Computed values

At the r2SCAN+SOC level, a (101̄0) slab of hexagonal Ti₃Mo₃Ge₂Si [#189] (6.0-Å-thick slab) shows a mean density of states in a window of roughly ±0.2 eV centred on EF of 0.862 states/eV per atom. At the hybrid DFT (HSE06) level, a (001) slab of monoclinic V₈AlGe₂ [#12] (16.8-Å-thick slab) shows a mean density of states in a window of roughly ±0.2 eV centred on EF of 0.495 states/eV per atom.